PBEsol ΔSCF on r2SCAN+rVV10 geometries gives a C atom (in C12H33HfN4; bonded to 3 H and N; C-N 1.44 Å; one of 3 alike) of reacted Hf(NEtMe)4 (turned into C12H33HfN4 (with H from the slab, on O)) on amorphous SiO2 bearing 4.1 OH groups per square nanometer (areal coverage of 0.69 per square nanometer) (remark: not checked against measurements; one small patch, and a learned potential made the glass; the surface is metastable, as it has a lower form; other products may be lower) a carbon 1s core-electron binding-energy shift relative to C bonded to 3 H and N in gaseous Hf(NEtMe)4, averaged over 4 such atoms of -0.78 eV.